{"compound": "LiAg2Ga", "space_group": "Fm-3m", "system": "cadmium replacing silver (Cd_{Ag}), substitution level 1/16", "method": "GGA-PBEsol", "substitution energy E_sub [eV]": 0.2}
{"compound": "2H epsilon-gallium(II) selenide", "system": "germanium replacing gallium (Ge_{Ga}) (site 1 of 2), substitution level 1/16", "method": "PBEsol+D3(BJ)", "remark": "doubtful: it includes the strain energy of another functional's geometry", "substitution energy E_sub [eV]": 1.5}
{"compound": "TiO2", "space_group": "P3121", "system": "P substituting for O, 1 in 18", "method": "r²SCAN", "substitution energy E_sub [eV]": 5.8}
{"compound": "GST124", "space_group": "R3m", "system": "silver replacing germanium (Ag_{Ge}), substitution level 1/4", "method": "rev-vdW-DF2", "substitution energy E_sub [eV]": 0.3}
{"compound": "Zr2TiSnN4Cl4", "space_group": "Fmm2", "system": "Ta substituting for Zr, 1 in 6", "method": "GGA-PBE", "remark": "doubtful: it includes the strain energy of another functional's geometry", "substitution energy E_sub [eV]": 1.3}
{"compound": "BaSrRu2O6", "space_group": "Amm2", "system": "nitrogen replacing oxygen (N_{O}) (site 2 of 4), substitution level 1/18", "method": "LDA", "remark": "doubtful: it includes the strain energy of another functional's geometry", "substitution energy E_sub [eV]": 2.0}
{"compound": "TiMoC", "space_group": "P3m1", "system": "N substituting for C, 1 in 9", "method": "vdW-DF", "remark": "doubtful: it includes the strain energy of another functional's geometry", "substitution energy E_sub [eV]": -1.5}
{"compound": "spinel cadmium gallate", "system": "indium replacing gallium (In_{Ga}), substitution level 1/8", "method": "GGA-PBE", "substitution energy E_sub [eV]": 0.8}
{"compound": "In3Al2GaN6", "space_group": "Cm", "system": "arsenic replacing nitrogen (As_{N}) (site 4 of 4), substitution level 1/24", "method": "r²SCAN", "remark": "doubtful: it includes the strain energy of another functional's geometry", "substitution energy E_sub [eV]": 3.4}
{"compound": "ordered Ge0.25Si0.75", "space_group": "Pmc21", "system": "indium replacing germanium (In_{Ge}), substitution level 1/8", "method": "LDA", "remark": "doubtful: it includes the strain energy of another functional's geometry", "substitution energy E_sub [eV]": 1.2}
{"compound": "Ge2Si5", "space_group": "R3m", "system": "As substituting for Si (site 3 of 10), 1 in 30", "method": "PBE+rVV10L", "remark": "doubtful: it includes the strain energy of another functional's geometry", "substitution energy E_sub [eV]": 0.6}
{"compound": "Si5C4Ge", "space_group": "Cm", "system": "P substituting for Si (next to 3 C), 1 in 15", "method": "GGA-PBE", "substitution energy E_sub [eV]": 1.0}
{"compound": "In6PAs3Sb2", "space_group": "P3m1", "system": "tin replacing indium (Sn_{In}) (site 1 of 6), substitution level 1/18", "method": "PBE+D3(BJ)", "remark": "doubtful: it includes the strain energy of another functional's geometry", "substitution energy E_sub [eV]": 0.5}
{"compound": "IGZO", "space_group": "R3m", "system": "lithium replacing zinc (Li_{Zn}), substitution level 1/4", "method": "LDA", "remark": "doubtful: it includes the strain energy of another functional's geometry", "substitution energy E_sub [eV]": 1.1}
{"compound": "Ru2Al3", "space_group": "I4/mmm", "system": "germanium replacing aluminum (Ge_{Al}) (next to 9 Al and 5 Ru), substitution level 1/15", "method": "optB88-vdW", "remark": "doubtful: it includes the strain energy of another functional's geometry", "substitution energy E_sub [eV]": 0.7}
{"compound": "HfTiSi3Ge", "space_group": "Cm", "system": "molybdenum replacing titanium (Mo_{Ti}) (site 1 of 2), substitution level 1/4", "method": "optB88-vdW", "remark": "doubtful: it includes the strain energy of another functional's geometry", "substitution energy E_sub [eV]": 1.6}
{"compound": "stishovite (SiO2)", "space_group": "P42/mnm", "system": "Ag substituting for Si, 1 in 8", "method": "PBEsol+D3", "remark": "doubtful: it includes the strain energy of another functional's geometry", "substitution energy E_sub [eV]": 11.0}
{"compound": "MoGeSi", "space_group": "I4mm", "system": "niobium replacing molybdenum (Nb_{Mo}), substitution level 1/9", "method": "PET-MAD-S 1.6 (machine-learned potential)", "substitution energy E_sub [eV]": -0.1}
{"compound": "TaNbWP3", "space_group": "P3m1", "system": "lead replacing tantalum (Pb_{Ta}), substitution level 1/4", "method": "GGA-PBE", "substitution energy E_sub [eV]": 5.7}
{"compound": "ordered Al0.5Ga0.5As", "space_group": "I-4m2", "system": "germanium replacing arsenic (Ge_{As}) (next to 2 Al and 2 Ga), substitution level 1/16", "method": "GGA-PBE", "remark": "doubtful: it includes the strain energy of another functional's geometry", "substitution energy E_sub [eV]": 1.5}
{"compound": "LiH2OBr", "space_group": "Cmcm", "system": "iodine replacing bromine (I_{Br}), substitution level 1/8", "method": "SevenNet-l3i5 (machine-learned potential)", "substitution energy E_sub [eV]": 0.7}
{"compound": "Ru2Co3Si5", "space_group": "P4/mmm", "system": "gallium replacing cobalt (Ga_{Co}) (14-fold site), substitution level 1/12", "method": "r2SCAN+rVV10", "remark": "doubtful: it includes the strain energy of another functional's geometry", "substitution energy E_sub [eV]": 3.0}
{"compound": "ordered MoS0.5Te1.5", "space_group": "P3m1", "system": "arsenic replacing tellurium (As_{Te}) (site 2 of 3), substitution level 1/12", "method": "SevenNet-0 (machine-learned potential)", "remark": "doubtful: it includes the strain energy of another functional's geometry", "substitution energy E_sub [eV]": 0.1}
{"compound": "KLaTa2O6", "space_group": "Cmmm", "system": "P substituting for O (site 1 of 3), 1 in 18", "method": "GGA-PBEsol", "substitution energy E_sub [eV]": 5.7}
{"compound": "half-Heusler HfNiSn", "space_group": "F-43m", "system": "Al substituting for Sn, 1 in 8", "method": "LDA", "substitution energy E_sub [eV]": 0.9}
{"compound": "RbAgF3", "space_group": "I4/mcm", "system": "barium replacing rubidium (Ba_{Rb}), substitution level 1/6", "method": "GGA-PBEsol", "substitution energy E_sub [eV]": -3.7}
{"compound": "sulvanite (Cu3VS4)", "system": "titanium replacing vanadium (Ti_{V}), substitution level 1/4", "method": "MACE-MPA-0 (machine-learned potential)", "substitution energy E_sub [eV]": -0.7}
{"compound": "zinc-blende SiGe", "space_group": "F-43m", "system": "Sn substituting for Ge, 1 in 16", "method": "GGA-PBE", "substitution energy E_sub [eV]": 0.4}
{"compound": "ordered Hf0.75Zr0.25O2", "space_group": "Pmm2", "system": "tantalum replacing hafnium (Ta_{Hf}) (site 2 of 2), substitution level 1/6", "method": "GGA-PBE", "remark": "doubtful: it includes the strain energy of another functional's geometry", "substitution energy E_sub [eV]": 3.5}
{"compound": "Zn3In2S6", "space_group": "P3m1", "system": "copper replacing zinc (Cu_{Zn}) (site 3 of 3), substitution level 1/9", "method": "PET-OMat-S+D3(BJ) (machine-learned potential)", "substitution energy E_sub [eV]": 0.7}
{"compound": "Ge2SbAlTe5", "space_group": "P3m1", "system": "zinc replacing aluminum (Zn_{Al}), substitution level 1/4", "method": "rVV10", "substitution energy E_sub [eV]": 0.3}
{"compound": "ordered Ga0.5Al0.5N", "space_group": "P3m1", "system": "oxygen replacing nitrogen (O_{N}) (next to 3 Al and 1 Ga), substitution level 1/18", "method": "GGA-PBEsol", "substitution energy E_sub [eV]": -0.3}